Computed values

Formula; Symmetry; Case; Functional; Result
In3Al2Sb3As2; Cm; -; revPBE0; calculated band gap 1.5 eV
Ba2BiTaO6; C2/m; +0.75% uniaxial strain along [001]; HSE06; "longest distance from Ta to its first shell of neighbours 1.996 Å; mean transverse strain -0.248 %"